crystal  symmetry  system  method  remark  result
V5SiB2  I4/mcm, #140  r2SCAN structure  r2SCAN + Boltzmann transport with a constant mean free path  this method missed its lab check  initial slope dρ_H/dB of the ordinary Hall resistivity for B ∥ a at 295 K (negative if electron-like) 4.08 ×10⁻¹⁰ m³/C; ordinary Hall resistivity per unit field ρH/B at 295 K for weak B along c (negative for electron-like conduction) 4.45 ×10⁻¹⁰ m³/C; direction-averaged ordinary low-field Hall coefficient RH at 295 K (negative for electrons) 4.20 ×10⁻¹⁰ m³/C
Pb4Pt  P4/nbm, #125  r2SCAN structure  r2SCAN + Boltzmann transport with a constant relaxation time  this method missed its lab check on Hall coefficients for a constant mean free path; the mean Hall coefficient's sign depends on the scattering that is assumed  initial slope dρ_H/dB of the ordinary Hall resistivity for B ∥ a at 295 K (negative if electron-like) 1.65 ×10⁻¹⁰ m³/C; ordinary Hall resistivity per unit field ρH/B at 295 K for weak B along c (negative for electron-like conduction) -2.83 ×10⁻¹⁰ m³/C; direction-averaged ordinary low-field Hall coefficient RH at 295 K (negative for electrons) 0.157 ×10⁻¹⁰ m³/C
Al3Y2Si2  C2/m, #12  r2SCAN structure, axes b < c < a  r2SCAN + Boltzmann transport with a constant relaxation time  this method missed its lab check on Hall coefficients for a constant mean free path  direction-averaged ordinary low-field Hall coefficient RH at 295 K (negative for electrons) 4.91 ×10⁻¹⁰ m³/C
CaAl4  I4/mmm, #139  r2SCAN structure  LAK + Boltzmann transport with a constant mean free path  the same calculation in r2SCAN missed its lab check; the mean Hall coefficient's sign depends on the scattering that is assumed; so anisotropic that a polycrystal's value can lie far from the mean  initial slope dρ_H/dB of the ordinary Hall resistivity for B ∥ a at 295 K (negative if electron-like) -3.76 ×10⁻¹⁰ m³/C; ordinary Hall resistivity per unit field ρH/B at 295 K for weak B along c (negative for electron-like conduction) -1.12 ×10⁻¹⁰ m³/C; direction-averaged ordinary low-field Hall coefficient RH at 295 K (negative for electrons) -2.88 ×10⁻¹⁰ m³/C
RuLuB4  Pbam, #55  r2SCAN structure, axes c < a < b  r2SCAN + Boltzmann transport with a constant relaxation time  this method missed its lab check on Hall coefficients for a constant mean free path  initial slope dρ_H/dB of the ordinary Hall resistivity for B ∥ a at 295 K (negative if electron-like) -4.20 ×10⁻¹⁰ m³/C; low-field ordinary Hall constant at 295 K for a field applied along the b direction (positive if hole-like) -4.67 ×10⁻¹⁰ m³/C; ordinary Hall resistivity per unit field ρH/B at 295 K for weak B along c (negative for electron-like conduction) -9.12 ×10⁻¹⁰ m³/C; direction-averaged ordinary low-field Hall coefficient RH at 295 K (negative for electrons) -6.00 ×10⁻¹⁰ m³/C
LuAu2  I4/mmm  -  PBEsol + Boltzmann transport with electron-phonon scattering  the same calculation in r2SCAN missed its lab check on Hall coefficients for a constant mean free path  initial slope dρ_H/dB of the ordinary Hall resistivity for B ∥ a at 295 K (negative if electron-like) -1.91 ×10⁻¹⁰ m³/C; ordinary Hall resistivity per unit field ρH/B at 295 K for weak B along c (negative for electron-like conduction) 2.15 ×10⁻¹⁰ m³/C; direction-averaged ordinary low-field Hall coefficient RH at 295 K (negative for electrons) -0.558 ×10⁻¹⁰ m³/C; phonon-limited Hall mobility at 295 K from direction-averaged transport coefficients 7.2 cm² V⁻¹ s⁻¹
RhTe  P6_3/mmc, #194  r2SCAN structure  r2SCAN + Boltzmann transport with a constant mean free path  this method missed its lab check; the mean Hall coefficient's sign depends on the scattering that is assumed  initial slope dρ_H/dB of the ordinary Hall resistivity for B ∥ a at 295 K (negative if electron-like) -0.472 ×10⁻¹⁰ m³/C; ordinary Hall resistivity per unit field ρH/B at 295 K for weak B along c (negative for electron-like conduction) -0.696 ×10⁻¹⁰ m³/C; direction-averaged ordinary low-field Hall coefficient RH at 295 K (negative for electrons) -0.547 ×10⁻¹⁰ m³/C
InCa2N  Cmcm, #63  r2SCAN structure, axes a < c < b  r2SCAN + Boltzmann transport with a constant relaxation time  this method missed its lab check on Hall coefficients for a constant mean free path; so anisotropic that a polycrystal's value can lie far from the mean; numerically unsure, as it hardly conducts in one direction  initial slope dρ_H/dB of the ordinary Hall resistivity for B ∥ a at 295 K (negative if electron-like) 5.92 ×10⁻¹⁰ m³/C; low-field ordinary Hall constant at 295 K for a field applied along the b direction (positive if hole-like) 4.45 ×10⁻¹⁰ m³/C; ordinary Hall resistivity per unit field ρH/B at 295 K for weak B along c (negative for electron-like conduction) 0.265 ×10⁻¹⁰ m³/C; direction-averaged ordinary low-field Hall coefficient RH at 295 K (negative for electrons) 3.54 ×10⁻¹⁰ m³/C
Be12Nb  I4/mmm, #139  r2SCAN structure  HSE06 + Boltzmann transport with a constant relaxation time  the same calculation in r2SCAN missed its lab check on Hall coefficients for a constant mean free path  initial slope dρ_H/dB of the ordinary Hall resistivity for B ∥ a at 295 K (negative if electron-like) 4.78 ×10⁻¹⁰ m³/C; ordinary Hall resistivity per unit field ρH/B at 295 K for weak B along c (negative for electron-like conduction) 9.12 ×10⁻¹⁰ m³/C; direction-averaged ordinary low-field Hall coefficient RH at 295 K (negative for electrons) 6.22 ×10⁻¹⁰ m³/C
CsCl-type HgCa  Pm-3m, #221  r2SCAN structure  r2SCAN + SOC + Boltzmann transport with a constant relaxation time  the same calculation in r2SCAN missed its lab check on Hall coefficients for a constant mean free path; the mean Hall coefficient's sign depends on the scattering that is assumed  ordinary low-field Hall coefficient RH at 295 K (negative for electrons) 0.031 ×10⁻¹⁰ m³/C
In2Li3  R-3m, #166  r2SCAN structure  r2SCAN + SOC + Boltzmann transport with a constant relaxation time  the same calculation in r2SCAN missed its lab check on Hall coefficients for a constant mean free path  initial slope dρ_H/dB of the ordinary Hall resistivity for B ∥ a at 295 K (negative if electron-like) 1.73 ×10⁻¹⁰ m³/C; ordinary Hall resistivity per unit field ρH/B at 295 K for weak B along c (negative for electron-like conduction) 4.84 ×10⁻¹⁰ m³/C; direction-averaged ordinary low-field Hall coefficient RH at 295 K (negative for electrons) 2.77 ×10⁻¹⁰ m³/C
Ir3ScB4  P6_3/m, #176  r2SCAN structure  r2SCAN + SOC + Boltzmann transport with a constant mean free path  the same calculation in r2SCAN missed its lab check  initial slope dρ_H/dB of the ordinary Hall resistivity for B ∥ a at 295 K (negative if electron-like) 26.2 ×10⁻¹⁰ m³/C; ordinary Hall resistivity per unit field ρH/B at 295 K for weak B along c (negative for electron-like conduction) 30.5 ×10⁻¹⁰ m³/C; direction-averaged ordinary low-field Hall coefficient RH at 295 K (negative for electrons) 27.6 ×10⁻¹⁰ m³/C
purple plague (AuAl2)  Fm-3m  r2SCAN structure  r2SCAN + Boltzmann transport with a constant relaxation time  this method missed its lab check on Hall coefficients for a constant mean free path  ordinary low-field Hall coefficient RH at 295 K (negative for electrons) 1.60 ×10⁻¹⁰ m³/C
Al2NiY  Cmcm, #63  r2SCAN structure, axes a < c < b  PBEsol + Boltzmann transport with a constant mean free path  the same calculation in r2SCAN missed its lab check; a component's sign depends on the scattering that is assumed; so anisotropic that a polycrystal's value can lie far from the mean  initial slope dρ_H/dB of the ordinary Hall resistivity for B ∥ a at 295 K (negative if electron-like) -0.825 ×10⁻¹⁰ m³/C; low-field ordinary Hall constant at 295 K for a field applied along the b direction (positive if hole-like) 4.72 ×10⁻¹⁰ m³/C; ordinary Hall resistivity per unit field ρH/B at 295 K for weak B along c (negative for electron-like conduction) 3.10 ×10⁻¹⁰ m³/C; direction-averaged ordinary low-field Hall coefficient RH at 295 K (negative for electrons) 2.33 ×10⁻¹⁰ m³/C
AlSc2Si2  P4/mbm, #127  r2SCAN structure  HSE06 + Boltzmann transport with a constant mean free path  the same calculation in r2SCAN missed its lab check  initial slope dρ_H/dB of the ordinary Hall resistivity for B ∥ a at 295 K (negative if electron-like) 3.68 ×10⁻¹⁰ m³/C; ordinary Hall resistivity per unit field ρH/B at 295 K for weak B along c (negative for electron-like conduction) -7.76 ×10⁻¹⁰ m³/C; direction-averaged ordinary low-field Hall coefficient RH at 295 K (negative for electrons) -0.132 ×10⁻¹⁰ m³/C
delta-TaN  Fm-3m, #225  r2SCAN structure  r2SCAN + SOC + Boltzmann transport with a constant relaxation time  the same calculation in r2SCAN missed its lab check on Hall coefficients for a constant mean free path; the lattice has imaginary phonons at 295 K in one or more functionals  ordinary low-field Hall coefficient RH at 295 K (negative for electrons) -0.522 ×10⁻¹⁰ m³/C
InNi2La  Pmma, #51  r2SCAN structure, axes b < a < c  HSE06 + Boltzmann transport with a constant mean free path  the same calculation in r2SCAN missed its lab check  initial slope dρ_H/dB of the ordinary Hall resistivity for B ∥ a at 295 K (negative if electron-like) 0.506 ×10⁻¹⁰ m³/C; low-field ordinary Hall constant at 295 K for a field applied along the b direction (positive if hole-like) -4.00 ×10⁻¹⁰ m³/C; ordinary Hall resistivity per unit field ρH/B at 295 K for weak B along c (negative for electron-like conduction) -1.08 ×10⁻¹⁰ m³/C; direction-averaged ordinary low-field Hall coefficient RH at 295 K (negative for electrons) -1.53 ×10⁻¹⁰ m³/C
CdSr  Pm-3m, #221  -  RPBE + Boltzmann transport with electron-phonon scattering  the same calculation in r2SCAN missed its lab check on Hall coefficients for a constant mean free path  ordinary low-field Hall coefficient RH at 295 K (negative for electrons) 1.21 ×10⁻¹⁰ m³/C; Hall mobility limited by electron-phonon scattering at T = 295 K 6.1 cm² V⁻¹ s⁻¹
LaLiGe2  Pnma, #62  r2SCAN structure, axes b < a < c  r2SCAN + Boltzmann transport with a constant relaxation time  this method missed its lab check on Hall coefficients for a constant mean free path; so anisotropic that a polycrystal's value can lie far from the mean  initial slope dρ_H/dB of the ordinary Hall resistivity for B ∥ a at 295 K (negative if electron-like) -11.7 ×10⁻¹⁰ m³/C; low-field ordinary Hall constant at 295 K for a field applied along the b direction (positive if hole-like) -8.13 ×10⁻¹⁰ m³/C; ordinary Hall resistivity per unit field ρH/B at 295 K for weak B along c (negative for electron-like conduction) 1.85 ×10⁻¹⁰ m³/C; direction-averaged ordinary low-field Hall coefficient RH at 295 K (negative for electrons) -6.00 ×10⁻¹⁰ m³/C
LaPd2Al2  P4/nmm  r2SCAN structure  r2SCAN + SOC + Boltzmann transport with a constant relaxation time  the same calculation in r2SCAN missed its lab check on Hall coefficients for a constant mean free path; the mean Hall coefficient's sign depends on the scattering that is assumed; so anisotropic that a polycrystal's value can lie far from the mean  initial slope dρ_H/dB of the ordinary Hall resistivity for B ∥ a at 295 K (negative if electron-like) 0.851 ×10⁻¹⁰ m³/C; ordinary Hall resistivity per unit field ρH/B at 295 K for weak B along c (negative for electron-like conduction) 1.99 ×10⁻¹⁰ m³/C; direction-averaged ordinary low-field Hall coefficient RH at 295 K (negative for electrons) 1.23 ×10⁻¹⁰ m³/C
Rh2Y3Si3  Cmcm, #63  r2SCAN structure, axes a < b < c  PBEsol + Boltzmann transport with a constant mean free path  the same calculation in r2SCAN missed its lab check; the mean Hall coefficient's sign depends on the scattering that is assumed  initial slope dρ_H/dB of the ordinary Hall resistivity for B ∥ a at 295 K (negative if electron-like) -4.97 ×10⁻¹⁰ m³/C; low-field ordinary Hall constant at 295 K for a field applied along the b direction (positive if hole-like) -3.03 ×10⁻¹⁰ m³/C; ordinary Hall resistivity per unit field ρH/B at 295 K for weak B along c (negative for electron-like conduction) 2.23 ×10⁻¹⁰ m³/C; direction-averaged ordinary low-field Hall coefficient RH at 295 K (negative for electrons) -1.92 ×10⁻¹⁰ m³/C
NbPt3  Pmmn  r2SCAN structure, axes a < c < b  LAK + Boltzmann transport with a constant mean free path  the same calculation in r2SCAN missed its lab check; so anisotropic that a polycrystal's value can lie far from the mean  initial slope dρ_H/dB of the ordinary Hall resistivity for B ∥ a at 295 K (negative if electron-like) 2.35 ×10⁻¹⁰ m³/C; low-field ordinary Hall constant at 295 K for a field applied along the b direction (positive if hole-like) 4.68 ×10⁻¹⁰ m³/C; ordinary Hall resistivity per unit field ρH/B at 295 K for weak B along c (negative for electron-like conduction) 1.73 ×10⁻¹⁰ m³/C; direction-averaged ordinary low-field Hall coefficient RH at 295 K (negative for electrons) 2.92 ×10⁻¹⁰ m³/C
C54 TiSi2  -  r2SCAN structure, axes a < b < c  r2SCAN + Boltzmann transport with a constant mean free path  this method missed its lab check; the mean Hall coefficient's sign depends on the scattering that is assumed  initial slope dρ_H/dB of the ordinary Hall resistivity for B ∥ a at 295 K (negative if electron-like) 1.99 ×10⁻¹⁰ m³/C; low-field ordinary Hall constant at 295 K for a field applied along the b direction (positive if hole-like) 1.60 ×10⁻¹⁰ m³/C; ordinary Hall resistivity per unit field ρH/B at 295 K for weak B along c (negative for electron-like conduction) 2.17 ×10⁻¹⁰ m³/C; direction-averaged ordinary low-field Hall coefficient RH at 295 K (negative for electrons) 1.92 ×10⁻¹⁰ m³/C
Y5Ir3  P63/mcm  r2SCAN structure  r2SCAN + Boltzmann transport with a constant relaxation time  this method missed its lab check on Hall coefficients for a constant mean free path; the structure isn't fully relaxed; the mean Hall coefficient's sign depends on the scattering that is assumed  initial slope dρ_H/dB of the ordinary Hall resistivity for B ∥ a at 295 K (negative if electron-like) 2.35 ×10⁻¹⁰ m³/C; ordinary Hall resistivity per unit field ρH/B at 295 K for weak B along c (negative for electron-like conduction) -2.84 ×10⁻¹⁰ m³/C; direction-averaged ordinary low-field Hall coefficient RH at 295 K (negative for electrons) 0.618 ×10⁻¹⁰ m³/C
A15 Mo3Si  Pm-3n, #223  -  r2SCAN + Boltzmann transport with electron-phonon scattering  this method missed its lab check on Hall coefficients for a constant mean free path  ordinary low-field Hall coefficient RH at 295 K (negative for electrons) 0.583 ×10⁻¹⁰ m³/C; Hall mobility limited by electron-phonon scattering at T = 295 K 4.5 cm² V⁻¹ s⁻¹
Al4Zr5  P6_3/mcm, #193  r2SCAN structure  LAK + Boltzmann transport with a constant relaxation time  the same calculation in r2SCAN missed its lab check on Hall coefficients for a constant mean free path; so anisotropic that a polycrystal's value can lie far from the mean  initial slope dρ_H/dB of the ordinary Hall resistivity for B ∥ a at 295 K (negative if electron-like) -1.86 ×10⁻¹⁰ m³/C; ordinary Hall resistivity per unit field ρH/B at 295 K for weak B along c (negative for electron-like conduction) 14.0 ×10⁻¹⁰ m³/C; direction-averaged ordinary low-field Hall coefficient RH at 295 K (negative for electrons) 3.42 ×10⁻¹⁰ m³/C
Lu5Ge3  P6_3/mcm, #193  r2SCAN structure  PBEsol + Boltzmann transport with a constant mean free path  the same calculation in r2SCAN missed its lab check  initial slope dρ_H/dB of the ordinary Hall resistivity for B ∥ a at 295 K (negative if electron-like) -5.17 ×10⁻¹⁰ m³/C; ordinary Hall resistivity per unit field ρH/B at 295 K for weak B along c (negative for electron-like conduction) -27.3 ×10⁻¹⁰ m³/C; direction-averaged ordinary low-field Hall coefficient RH at 295 K (negative for electrons) -12.5 ×10⁻¹⁰ m³/C
Sn2IrCa  Cmcm, #63  r2SCAN structure, axes a < c < b  r2SCAN + Boltzmann transport with a constant mean free path  this method missed its lab check  initial slope dρ_H/dB of the ordinary Hall resistivity for B ∥ a at 295 K (negative if electron-like) 0.288 ×10⁻¹⁰ m³/C; low-field ordinary Hall constant at 295 K for a field applied along the b direction (positive if hole-like) 8.33 ×10⁻¹⁰ m³/C; ordinary Hall resistivity per unit field ρH/B at 295 K for weak B along c (negative for electron-like conduction) 2.74 ×10⁻¹⁰ m³/C; direction-averaged ordinary low-field Hall coefficient RH at 295 K (negative for electrons) 3.79 ×10⁻¹⁰ m³/C
Pd2Ta  Immm, #71  r2SCAN structure, axes a < b < c  PBEsol + Boltzmann transport with a constant mean free path  the same calculation in r2SCAN missed its lab check; the mean Hall coefficient's sign depends on the scattering that is assumed; so anisotropic that a polycrystal's value can lie far from the mean  initial slope dρ_H/dB of the ordinary Hall resistivity for B ∥ a at 295 K (negative if electron-like) 0.443 ×10⁻¹⁰ m³/C; low-field ordinary Hall constant at 295 K for a field applied along the b direction (positive if hole-like) -1.82 ×10⁻¹⁰ m³/C; ordinary Hall resistivity per unit field ρH/B at 295 K for weak B along c (negative for electron-like conduction) 0.202 ×10⁻¹⁰ m³/C; direction-averaged ordinary low-field Hall coefficient RH at 295 K (negative for electrons) -0.391 ×10⁻¹⁰ m³/C
Rh3Te2  Cmcm, #63  r2SCAN structure, axes a < c < b  r2SCAN + SOC + Boltzmann transport with a constant mean free path  the same calculation in r2SCAN missed its lab check; the mean Hall coefficient's sign depends on the scattering that is assumed; so anisotropic that a polycrystal's value can lie far from the mean  initial slope dρ_H/dB of the ordinary Hall resistivity for B ∥ a at 295 K (negative if electron-like) -4.23 ×10⁻¹⁰ m³/C; low-field ordinary Hall constant at 295 K for a field applied along the b direction (positive if hole-like) 1.27 ×10⁻¹⁰ m³/C; ordinary Hall resistivity per unit field ρH/B at 295 K for weak B along c (negative for electron-like conduction) 1.71 ×10⁻¹⁰ m³/C; direction-averaged ordinary low-field Hall coefficient RH at 295 K (negative for electrons) -0.416 ×10⁻¹⁰ m³/C
Pb3CdZr5  P6_3/mcm, #193  r2SCAN structure  LAK + Boltzmann transport with a constant relaxation time  the same calculation in r2SCAN missed its lab check on Hall coefficients for a constant mean free path; so anisotropic that a polycrystal's value can lie far from the mean  initial slope dρ_H/dB of the ordinary Hall resistivity for B ∥ a at 295 K (negative if electron-like) -5.90 ×10⁻¹⁰ m³/C; ordinary Hall resistivity per unit field ρH/B at 295 K for weak B along c (negative for electron-like conduction) 11.8 ×10⁻¹⁰ m³/C; direction-averaged ordinary low-field Hall coefficient RH at 295 K (negative for electrons) -0.009 ×10⁻¹⁰ m³/C
Mg2Pb  Pnma  r2SCAN structure, axes b < a < c  r2SCAN + Boltzmann transport with a constant mean free path  this method missed its lab check; a component's sign depends on the scattering that is assumed; the bands' parts of the mean Hall coefficient nearly cancel, so unequal scattering could change even its sign  initial slope dρ_H/dB of the ordinary Hall resistivity for B ∥ a at 295 K (negative if electron-like) 1.24 ×10⁻¹⁰ m³/C; low-field ordinary Hall constant at 295 K for a field applied along the b direction (positive if hole-like) -12.7 ×10⁻¹⁰ m³/C; ordinary Hall resistivity per unit field ρH/B at 295 K for weak B along c (negative for electron-like conduction) -0.649 ×10⁻¹⁰ m³/C; direction-averaged ordinary low-field Hall coefficient RH at 295 K (negative for electrons) -4.05 ×10⁻¹⁰ m³/C